Calculated properties

1. 4H-silicon carbide, Co_Si defect, 4H polytype, +1 charge state at the silicon h site: r²SCAN + T-matrix (remark: not checked against measurements; the defect's scattering is probably a little low; a charged defect's resonance can depend on the cell's size) frequency of the lowest phonon-scattering resonance, sharp or broad, determined from scattering phase shifts 7.0 THz
2. wurtzite AlN (space group P63mc), Ga on Al's site, neutral: PBEsol (partly with r²SCAN force constants) + T-matrix (remark: not checked against measurements) frequency of the lowest phonon-scattering resonance, sharp or broad, determined from scattering phase shifts 5.7 THz
3. MgO (space group Fm-3m), Pd on Mg's site, neutral, 2 unpaired electrons: r²SCAN + T-matrix (remark: not checked against measurements; leaves out scattering by the defect's spin or reorientation) frequency of the lowest phonon-scattering resonance, sharp or broad, determined from scattering phase shifts 5.0 THz
4. zinc-blende aluminum arsenide (space group F4̄3m), Ta_Al defect, charge state +2: HSE06 (partly with r²SCAN force constants) + T-matrix (remark: not checked against measurements; the defect's scattering is probably a little low; a charged defect's resonance can depend on the cell's size; from a small supercell, whose images affect the defect strongly) frequency of the lowest phonon-scattering resonance, sharp or broad, determined from scattering phase shifts 2.0 THz
5. diamond cubic Si (space group Fd-3m), Pb on Si's site, neutral: HSE06 (partly with r²SCAN force constants) + T-matrix (remark: not checked against measurements) frequency of the lowest phonon-scattering resonance, sharp or broad, determined from scattering phase shifts 2.0 THz
6. indium gallium zinc oxide (ZnInGaO₄) (space group R3m), Ba_In defect, ordered model, q = -1: HSE06 (partly with r²SCAN force constants) + T-matrix (remark: not checked against measurements; the defect's scattering is probably a little low; a charged defect's resonance can depend on the cell's size; the real, disordered material conducts heat much less well) frequency of the lowest phonon-scattering resonance, sharp or broad, determined from scattering phase shifts 1.3 THz
7. c-indium sesquioxide, K_In defect, indium site of S₆ point symmetry, defect with charge -2 e: PBEsol (partly with r²SCAN force constants) + T-matrix (remark: not checked against measurements; the defect's scattering is probably a little low; a charged defect's resonance can depend on the cell's size; rough, as an atom is too loosely held to be harmonic) frequency of the lowest phonon-scattering resonance, sharp or broad, determined from scattering phase shifts 2.1 THz
8. zinc-blende BP (space group F-43m), Co on B's site, charge +1, 1 unpaired electron: PBEsol (partly with r²SCAN force constants) + T-matrix (remark: not checked against measurements; leaves out scattering by the defect's spin or reorientation; rough, as its spin state depends on the k-points) frequency of the lowest phonon-scattering resonance, sharp or broad, determined from scattering phase shifts 3.0 THz
9. zinc-blende AlP (space group F-43m), Mo on Al's site, charge +1, 2 unpaired electrons: HSE06 (partly with r²SCAN force constants) + T-matrix (remark: not checked against measurements; the defect's scattering is probably a little low; a charged defect's resonance can depend on the cell's size; leaves out scattering by the defect's spin or reorientation) frequency of the lowest phonon-scattering resonance, sharp or broad, determined from scattering phase shifts 2.9 THz
10. β-silicon nitride (space group P6₃/m), P_N defect, 6h N site, +1 charge state, 1 unpaired electron spin: HSE06 (partly with r²SCAN force constants) + T-matrix (remark: not checked against measurements; the defect's scattering is probably a little low; a charged defect's resonance can depend on the cell's size; leaves out scattering by the defect's spin or reorientation; this method makes the pure crystal's conductivity far too high) frequency of the lowest phonon-scattering resonance, sharp or broad, determined from scattering phase shifts 3.0 THz
11. cubic BAs (space group F-43m), interstitial Na, charge +1: PBEsol (partly with r²SCAN force constants) + T-matrix (remark: not checked against measurements) frequency of the lowest phonon-scattering resonance, sharp or broad, determined from scattering phase shifts 7.7 THz
12. monoclinic hafnium dioxide (space group P2₁/c), W_Hf defect, charge state +2: PBEsol (partly with r²SCAN force constants) + T-matrix (remark: not checked against measurements; the defect's scattering is probably a little low; a charged defect's resonance can depend on the cell's size; the change in the bonds probably reaches beyond the atoms calculated; the host's anharmonic force constants fit less well than usual) frequency of the lowest phonon-scattering resonance, sharp or broad, determined from scattering phase shifts 7.8 THz
13. C (space group Fd-3m), interstitial F, charge -1: HSE06 (partly with r²SCAN force constants) + T-matrix (remark: not checked against measurements; from a small supercell, whose images affect the defect strongly; rough, as an atom is too loosely held to be harmonic) frequency of the lowest phonon-scattering resonance, sharp or broad, determined from scattering phase shifts 2.4 THz
14. monoclinic gallia, vacant Ga lattice site, charge state q = -3, on a Ga lattice site with tetrahedral coordination: r²SCAN + T-matrix (remark: not checked against measurements; the defect's scattering is probably a little low; a charged defect's resonance can depend on the cell's size; the change in the bonds probably reaches beyond the atoms calculated; a lower structure may have been missed; this charge state may not be the stable one) frequency of the lowest phonon-scattering resonance, sharp or broad, determined from scattering phase shifts 3.1 THz
15. wurtzite GaN (space group P63mc), interstitial Cl, charge +1: r²SCAN + T-matrix (remark: not checked against measurements; the defect's scattering is probably a little low; a charged defect's resonance can depend on the cell's size) frequency of the lowest phonon-scattering resonance, sharp or broad, determined from scattering phase shifts 2.1 THz
16. cubic gallium(III) arsenide, F_As defect, defect charge +2, F relaxes away from the ideal site: PBEsol (partly with r²SCAN force constants) + T-matrix (remark: not checked against measurements; the defect's scattering is probably a little low; a charged defect's resonance can depend on the cell's size) frequency of the lowest phonon-scattering resonance, sharp or broad, determined from scattering phase shifts 3.1 THz